Electrons in Mo2Sb2O11 [R-3m] was studied in r2SCAN with spin–orbit coupling, where its highest power factor over relaxation time (with a coefficient of at least 100 microvolt per K, 300 K) equals 6.2 ×10¹⁰ W/(m K² s).